First-principles data

| compound | system | method | remark | penetration energy of the molecule through the preadsorbed layer vs. gas phase [eV] |
|---|---|---|---|---|
| AlH3(N(CH3)3) adsorbed on Ru(0001) precovered with 3.1 Me-amd per nm² | 1.59 nm² cell, Me-amd: N,N'-dimethylacetamidinate | optB88-vdW//rev-vdW-DF2 | a rough estimate, and no saddle | -0.03 |